HSE run on Rb3AgCu2Br8 in P-3m1, trigonal finished: calculated band gap = 0.60 eV
r2SCAN+SOC run on TiFe2Pt3 in Pmmm finished: orbital moments (spins along b, Fe) = 0.065 μB, orbital moments (spins along a, Ti) = -0.027 μB, orbital moments (spins along a, Fe) = 0.064 μB
r²SCAN run on Ti4NiAu in P4/mmm, tetragonal finished: Neel temperature = 40 K, mean field temperature = 60 K
HSE run on amorphous ZnSnO3, Mn on Sn's site, mean over sites (remark: this method missed its lab check; a learned potential made the glass; often inside a band) finished: vertical level above valence band (charge 0 to -1) = 2.84 eV, vertical level below conduction band (charge 0 to -1) = -0.33 eV